* quartz (SiO₂) in P3₂21, C_O-Hᵢ, charge -1, atom: Si with 3 O at 1.65 to 1.66 Å and 1 C at 1.73 Å, 1.7 Å from the defect: PBEsol ΔSCF on r2SCAN geometries (remark: such values missed their lab check; the frozen core may make Si's shifts 10 to 20% too large) Si 2p BE shift vs. pristine crystal -2.57 eV
* melt-quenched amorphous InGaZnO₄ (quench rate 3 K/ps), O atom (bonded to 2 In, 1 Ga and 1 Zn at 1.90 to 2.25 Å), defect-free, quenched sample 7: HSE06 on r2SCAN geometries (remark: such values missed their lab check; a learned potential made the glass) ¹⁷O quadrupolar coupling constant C_Q 4.46 MHz